{"compound": "RbTiO(PO4)", "space_group": "Pna21", "system": "N on O's site, site 4a at 0.11 0.81 0.53, in the growth that favours it most", "method": "r2SCAN with HSE06 band edges", "formation energy with Fermi level at valence band top (charge +3) [eV]": -2.44, "formation energy with Fermi level at valence band top (charge +2) [eV]": -1.85, "formation energy with Fermi level at valence band top (charge 0) [eV]": 2.29, "formation energy with Fermi level at valence band top (charge -1) [eV]": 4.64}
{"compound": "trigonal Nb3SICl6", "space_group": "P3m1, trigonal", "method": "r2SCAN+rVV10", "calculated least direct gap [eV]": 0.99, "calculated band gap with spin-orbit coupling [eV]": 0.99}
{"compound": "orthorhombic BiLa3Se6", "space_group": "Cmc21, orthorhombic", "system": "(010) slab, terminated by 3 Se over Bi, from the bulk band edges", "method": "HSE06", "electron affinity [eV]": 4.41}
{"compound": "Mo0.95Mn0.05Te2", "space_group": "P63/mmc, hexagonal", "system": "configurationally random alloy", "method": "r2SCAN+rVV10", "mean nearest neighbour distances (Mo–Te) [Å]": 2.72, "mean nearest neighbour distances (Mn–Te) [Å]": 2.66}